Simulation summary

Calculations on CsRbI2O6 (Pm, #6) with r²SCAN yield a V/N of 19.7 Å3/atom.

Calculations on CaCuF6 (R-3) (-1.6% biaxial strain in the (0001) plane) with r²SCAN (remark: doubtful: two programs disagree under PBEsol) yield an a-axis length of 4.936 angstrom, a unit-cell edge length c of 14.37 angstrom and a strain component in the direction normal to (0001) of 1.193 %.

Calculations on ZnPb4S4Se (R3m, #160) with r²SCAN yield a V/N of 31.8 Å3/atom.

With EAM (force field), we obtain for Cu2PdFe (P4mm, #99) (+2% strain along the [100] axis, no transverse cell relaxation) a wavenumber of the lowest-lying optical phonon at the Brillouin zone centre (negative if imaginary) of 112.2 cm-1.